Calculated properties

Crystal & System & Method & Remark & Electron affinity [eV] \\
\hline
ordered W$_{0.5}$Mo$_{0.5}$S$_{1.5}$Se$_{0.5}$ & 2D sheet, uniaxial ΔL/L$_0$ = +0.8% along the in-plane direction orthogonal to a shortest lattice vector & PBE0@PBE & doubtful & 3.6 \\
Cd1 Cl2 & 2D sheet & PBEsol+D3 & - & 3.8 \\
Mo1 S2 & 2D sheet, in-plane uniaxial ε = +1.6%, ⊥ shortest lattice translation, other dimensions kept constant & PBE & - & 4.4 \\
Ag1 Bi1 P2 Se6 & 2D sheet, isotropic in-plane strain of -1.5% & revPBE+D3(BJ) & doubtful & 4.1 \\